When a substitutional Zr impurity at the Sc site in Sc2FeRh5B2 (P4/mbm, #127) (1 in 8) is calculated with DFT (r2SCAN), the density of states within about 0.4 eV of the Fermi level is 0.364 states/eV per atom, the spin polarisation near the Fermi level is -19.63 %, the net spin moment of the cell is 18.48 μB and the largest spin moment on one atom is 3.496 μB.
When a substitutional Fe impurity at the Ir site in ScHfIr2 (P4/mmm, #123) (1 in 16) is calculated with DFT (r2SCAN), the density of states within about 0.4 eV of the Fermi level is 0.437 states/eV per atom.
We ran r2SCAN+SOC on L11 PtCu (R-3m, #166) and found that its density of states within about 0.4 eV of the Fermi level is 0.504 states/eV per atom.
When As substituting for S (site 3 of 8) in NbWS4 (R3m) (1 in 24) is calculated with HSE06+D3(BJ) (remark: doubtful: this method may have relaxed the cell to another structure than the given one), the density of states within about 0.4 eV of the Fermi level is 0.267 states/eV per atom.
We ran DFT (r2SCAN) on Cs2Tl2Te2S (P-1, #2) and found that its density of states within about 0.4 eV of the Fermi level is 0.305 states/eV per atom.
When As substituting for Si (5-fold site) in CaZn4Si3 (P4/mmm) (16.7% As) is calculated with HSE12s, the density of states within about 0.4 eV of the Fermi level is 0.163 states/eV per atom.
When a substitutional Ni impurity at the Si site (site 1 of 2) in LaYRh4Si4 (Cmmm, #65) (1 in 12) is calculated with hybrid DFT (HSE06), the density of states within about 0.4 eV of the Fermi level is 0.334 states/eV per atom.
When a neutral Sc vacancy defect (site 1 of 2) in Sc3Mn2PdGe3 (Amm2, #38) (36-atom cell) is calculated with DFT (PBEsol) (remark: not the ground state), the density of states within about 0.4 eV of the Fermi level is 0.756 states/eV per atom, the spin polarisation near the Fermi level is -25.21 %, the net spin moment of the cell is 19.02 μB and the largest spin moment on one atom is 2.525 μB.
When a substitutional Fe impurity at the Ti site in Hf3Zr2Ti2N7 (C2/m, #12) (25% Fe) is calculated with DFT (r2SCAN), the density of states within about 0.4 eV of the Fermi level is 0.360 states/eV per atom, the spin polarisation near the Fermi level is -8.47 %, the net spin moment of the cell is 4.13 μB and the largest spin moment on one atom is 3.265 μB.
We ran DFT (r2SCAN) on a substitutional Ti impurity at the vanadium site in VWSn (I4/mmm, #139) (1 in 10) and found that its density of states within about 0.4 eV of the Fermi level is 0.755 states/eV per atom.
We ran WC on Hf2Si (I4/mcm, #140) and found that its density of states within about 0.4 eV of the Fermi level is 0.421 states/eV per atom.
We ran HSE12 on a substitutional Nb impurity at the vanadium site (site 3 of 3) in V3WAl2C2 (P3m1, #156) (1 in 12) and found that its density of states within about 0.4 eV of the Fermi level is 0.380 states/eV per atom.
We ran DFT (r2SCAN) on Ta2Ni5 (C2/c) and found that its density of states within about 0.4 eV of the Fermi level is 0.805 states/eV per atom.
We ran DFT (PBEsol) on a neutral Rh vacancy defect (5-fold site) in SrRh2Sn2 (P4/nmm, #129) (30-atom cell) and found that its density of states within about 0.4 eV of the Fermi level is 0.557 states/eV per atom.
We ran DFT (PBEsol) on a neutral vanadium vacancy defect in Nb4VC2N3 (Amm2, #38) (50-atom cell) and found that its density of states within about 0.4 eV of the Fermi level is 0.458 states/eV per atom.
When 4Ha-TaSe2 is calculated with r2SCAN+rVV10, the density of states within about 0.4 eV of the Fermi level is 0.636 states/eV per atom.
When SrCaNiZn (R3m, #160) is calculated with DFT (PBEsol), the density of states within about 0.4 eV of the Fermi level is 0.682 states/eV per atom.
We ran HSEsol on V3Ag2SbS6 (P-62m, #189) and found that its density of states within about 0.4 eV of the Fermi level is 0.454 states/eV per atom.
We ran DFT (LDA) on a neutral Rh vacancy (8-fold site) in Rh3CuAl2 (P4/mmm) (24-atom cell) and found that its density of states within about 0.4 eV of the Fermi level is 0.515 states/eV per atom.
When As substituting for Ge (next to 5 Ge, 2 Mo and 3 Ti) in TiMo2Ge6 (C222) (1 in 24) is calculated with hybrid DFT (HSE06), the density of states within about 0.4 eV of the Fermi level is 0.277 states/eV per atom.
We ran DFT (PBEsol) on a substitutional S impurity at the N site (site 1 of 2) in Ta3CN2 (P-6m2, #187) (1 in 16) and found that its density of states within about 0.4 eV of the Fermi level is 0.343 states/eV per atom.
We ran DFT (PBEsol) on a neutral Al-on-Ag antisite (next to 2 Ag, 5 Al and 5 Co) in Co3Ag2Al3 (C2, #5) (32-atom cell) and found that its density of states within about 0.4 eV of the Fermi level is 0.875 states/eV per atom, its spin polarisation near the Fermi level is -46.12 %, its net spin moment of the cell is 9.597 μB and its largest spin moment on one atom is 1.220 μB.
When a substitutional Bi impurity at the Ge site in La3PdGa3Ge2 (P-62m, #189) (16.7% Bi) is calculated with SCAN+rVV10, the density of states within about 0.4 eV of the Fermi level is 0.446 states/eV per atom.
We ran TM on MnAl6 (Cmcm, #63) and found that its density of states within about 0.4 eV of the Fermi level is 0.343 states/eV per atom.
When HfTiCu2Si4 (P4mm) is calculated with DFT (PBEsol), the density of states within about 0.4 eV of the Fermi level is 0.391 states/eV per atom.
When CuAgCl8 (C2, #5) is calculated with rev-vdW-DF2, the density of states within about 0.4 eV of the Fermi level is 0.434 states/eV per atom.
We ran r2SCAN+rVV10 on a neutral C-on-N antisite (next to 4 Ta) in ordered Ta1.5Nb0.5CN (P3m1, #156) (32-atom cell) and found that its density of states within about 0.4 eV of the Fermi level is 0.533 states/eV per atom.
We ran DFT (LDA) on La substituting for Y in Y3Sc2Sb3 (P63/mcm) (8.33% La) and found that its density of states within about 0.4 eV of the Fermi level is 0.871 states/eV per atom.
We ran OFR2 on CaRu6P4 (P-6m2, #187) and found that its density of states within about 0.4 eV of the Fermi level is 0.584 states/eV per atom.
We ran DFT (PBEsol) on a substitutional Si impurity at the Sn site in Co4Ga3Sn (R-3m, #166) (1 in 4) and found that its density of states within about 0.4 eV of the Fermi level is 0.569 states/eV per atom, its spin polarisation near the Fermi level is 14.89 % and its largest spin moment on one atom is 0.659 μB.
When Ni2Si (Pmmn) is calculated with DFT (LDA), the density of states within about 0.4 eV of the Fermi level is 0.447 states/eV per atom.
We ran DFT (r2SCAN) on a neutral Pt-on-Co antisite in ZrCoPt2 (I4/mmm) (36-atom cell) and found that its density of states within about 0.4 eV of the Fermi level is 0.467 states/eV per atom, its spin polarisation near the Fermi level is -27.77 %, its net spin moment of the cell is 14.24 μB and its largest spin moment on one atom is 1.935 μB.